First-principles data

Formula, Case, Method, Remark, Cl-Si bond length of the adsorbed species [Å], Si-H bond length of the adsorbed species [Å]
SiHCl3 adsorbed on Si-terminated C54-TiSi2(111) precovered with 3.7 N(CH3)2 per nm², 1.36 nm² cell, rev-vdW-DF2, -, 2.05, 1.48
"SiHCl3 on N(CH3)2-covered, Si-terminated Mo3Si(110) (N(CH3)2 coverage 3.7 nm⁻²)", cell cross-section 1.35 nm^2, rev-vdW-DF2, the search may have missed a lower arrangement of the layer, 2.05, 1.48